Computed values

Crystal; System; Method; Remark; C 1s BE (vs. E_vac of the adsorbate-free surface, one-point calibration to experiment) [eV]
α-cristobalite SiO2(101) surface with 4.9 single silanol groups per nm²; "C atom (in C6H15HfN2; bonded to 3 H and N; one of 2 alike) of the adsorbed product of the step O-Hf(NEtMe)3* → O-Hf(NEtMe)(NMeCHMe)* + HNEtMe (earlier: Hf(NEtMe)4 binds at O-H and loses NEtMe as HNEtMe), coverage 0.61 per nm²"; HSE06 ΔSCF on r2SCAN+rVV10 geometries; "its lab check passed, but had no case like this; the product may have lower forms"; 290.52